r²SCAN+rVV10 predicts that hexagonal LaZn5 (0001)/orthorhombic CaAg (010) has a work of separation of 1.99 J/m², a shortest distance across of 2.70 Å and a contact potential of 1.96 eV.
r²SCAN+rVV10 predicts that Pm-3m LaSn3(110) on Pm-3m TiIr3(110) has a work of separation of 3.41 J/m², a shortest distance across of 2.59 Å and a contact potential of -0.60 eV.
r²SCAN+rVV10 predicts that cubic InP (110)/cubic MgTe2 (110) has a work of separation of 0.78 J/m², a shortest distance across of 2.52 Å and an interface dipole of 0.00 eV.
r²SCAN+rVV10 predicts that cubic Ir (110)/tetragonal Ga2AsP (100) [zincblende (110)] (remark: this method failed a lab check: work of separation) has a work of separation of 3.86 J/m².
r²SCAN+rVV10 gives a Be (0001)/C49-structured TiSi2 (001) stack (remark: this method failed its lab check) a work of separation of 2.52 J/m², a work of adhesion (at most twice the metal's surface energy) of 2.52 J/m² and a contact angle of 75 degrees.
r²SCAN+rVV10 predicts that tetragonal CuGaS2 (110)/monoclinic AlNbO4 (110) has a work of separation of 0.85 J/m², a shortest distance across of 1.90 Å and an interface dipole of 0.55 eV.
r²SCAN+rVV10 gives I41/a CaWO4(001) on P-3m1 Ag2BaS2(0001) a work of separation of 0.52 J/m², a shortest distance across of 2.36 Å and an interface dipole of -0.15 eV.
r²SCAN+rVV10 gives cubic ScPd3 (111)/C15 MgCu2 (111) a work of separation of 3.51 J/m², a shortest distance across of 2.57 Å and a contact potential of -0.01 eV.
r²SCAN+rVV10 gives Fm-3m LaN(100) on C2/c SrSiO3(100) a work of separation of 0.61 J/m², a shortest distance across of 2.59 Å and an interface dipole of 0.88 eV.
r²SCAN+rVV10 gives tetragonal Zn3P2 (100)/rhombohedral BaTiO3 (11-20) a work of separation of 1.17 J/m², a shortest distance across of 1.95 Å and an interface dipole of 1.28 eV.
r²SCAN+rVV10 gives rutile IrO2 (110)/rhombohedral SnSb2Te4 (0001) (remark: this method failed a lab check: work of separation) a work of separation of 0.91 J/m².
r²SCAN+rVV10 gives cubic LaPb3 (110)/zinc-blende BeTe (110) (remark: this method failed a lab check: work of separation) a work of separation of 0.60 J/m².